[DFT (r2SCAN)] Y3Sc2Al2N7 (R3m), O_N (site 2 of 7), substitution level 1/21: calculated max. energy gap near EF = 0.654 eV, calculated energy gap between occupied and unoccupied states = 0.000 eV
[DFT (PBE)] Mg5Al3 (Amm2), Pb_Al (site 2 of 3), substitution level 1/24: lattice constant a = 5.037 Å, b = 6.127 Å, c-axis lattice parameter = 10.57 Å, average of the 12 shortest interatomic distances from the doping site = 3.160 Å, ΔV/V (per-atom volumes) = 1.175 %